Calculated properties

Crystal  Symmetry  Method  Remark  Theoretical band-gap energy [eV]  measured
Zr₂Mn₃Ga  No. 166  r2SCAN  -  0.00  -
MgCd(NO₂)₄·2H₂O  No. 15  HSE06  -  4.53  -
NdNiGe₂  No. 63  r2SCAN  4f levels left out  0.00  -
Na₃FeSe₃  No. 14  HSE06  -  2.36  -
Ni₃Pt  No. 65  HSE06  -  0.00  -
C₁₂H₁₂N₄O₈P₂Zn₂  No. 14  HSE06  -  4.63  -
C₁₁H₁₁IN₂O₂  No. 2  HSE06  -  2.69  -
YMnSi₂  No. 11  r2SCAN  -  0.00  -
BaIrO₃  No. 186  HSE06  -  0.00  BaIrO3 (9R, C2/m): optical gap = 0.15 eV (single crystal, approximate, gap opening below the 180 K magnetic transition)
BiTaTe₂  No. 1  r²SCAN+rVV10  -  0.00  -
CsTlRhF₆  No. 149  r2SCAN  -  0.30  -
RbCeGaS₄  No. 11  HSE06  -  1.31  -
BaMg₂As₂  No. 70  HSE06  -  1.42  -
Sc₈CO₃S₃  No. 166  HSE06  -  0.00  -
Y₂Cu₂O₅  No. 12  HSE06  -  3.11  -
Zn₃(BO₃)(PO₄)  No. 174  HSE06  -  5.18  -
Er₅Pd₂In₄  No. 55  r2SCAN  4f levels left out  0.00  -
C8H9BrN2O  P21  r²SCAN+rVV10  -  3.86  -
K₂ZrGeS₅  No. 36  HSE06  -  1.78  -
Rb₂CeP₂S₇  No. 5  HSE06  -  3.27  -
CsRbTeSe  No. 156  HSE06  -  1.48  -
Rb₂CuNiCl₆  No. 139  HSE06  -  2.35  -
FeOF  No. 59  HSE06  -  3.46  -
Cm₃Re₂O₁₀  No. 12  HSE06  -  1.18  -